When C13H13BrN2O3 [P-1, No. 2] is calculated with r²SCAN+rVV10, the density of states effective mass for electrons is 7.3 m0, the Nc at 300 K is 4.9e+20 cm^-3, the energy of the next conduction band above the lowest one is 0.01 eV, the valence band DOS mass is 18 m0, the effective density of states at the valence band edge at 300 K is 1.9e+21 cm^-3 and the ΔE(VB1–VB2) is 0.04 eV.
We ran r²SCAN+rVV10 on K3 S2 Ta1 Te2 [Fmm2, No. 42] and found that its density of states effective mass for electrons is 1.3 m0, its Nc at 300 K is 3.9e+19 cm^-3, its energy of the next conduction band above the lowest one is 0.18 eV, its effective hole mass is 0.87 m0, its valence band DOS mass is 1.2 m0 and its effective density of states at the valence band edge at 300 K is 3.3e+19 cm^-3.
We ran r²SCAN+rVV10 on C20H22F4O6S2 [C2] and found that its density of states effective mass for electrons is 8.9 m0, its Nc at 300 K is 6.6e+20 cm^-3, its energy of the next conduction band above the lowest one is 0.00 eV, its effective hole mass is 24 m0, its valence band DOS mass is 10 m0 and its effective density of states at the valence band edge at 300 K is 8.5e+20 cm^-3.
We ran r2SCAN meta-GGA on B1 Cl2 Cs1 F4 Pb1 [P-4m2, No. 115] and found that its density of states effective mass for electrons is 2.9 m0, its Nc at 300 K is 1.2e+20 cm^-3, its energy of the next conduction band above the lowest one is 0.13 eV, its effective hole mass is 0.64 m0, its valence band DOS mass is 1.2 m0 and its effective density of states at the valence band edge at 300 K is 3.5e+19 cm^-3.